K2Al2Po3Te (Fmm2, no. 42) by DFT (r2SCAN) => E_form -0.79 eV per atom